DFT results

ruthenium diselenide (Pnnm)
functional: r²SCAN+rVV10
net magnetic moment: 0.00 μB/atom

mercuric bromide (P-3m1)
functional: r²SCAN+D4
net magnetic moment: 0.00 μB/atom

Y2PS (R-3m)
functional: r2SCAN
net magnetic moment: 0.00 μB/atom

LuPt2 (Imma)
functional: r2SCAN
net magnetic moment: 0.00 μB/atom

LiAlOS (P4/nmm)
functional: r2SCAN
net magnetic moment: 0.00 μB/atom

Rb2TlAsF6 (Fm-3m)
functional: r²SCAN+rVV10
net magnetic moment: 0.00 μB/atom

TlAuSe (Cmcm)
functional: HSE06
net magnetic moment: 0.00 μB/atom

BaPd2Te2 (I4/mmm)
functional: PBE
net magnetic moment: 0.00 μB/atom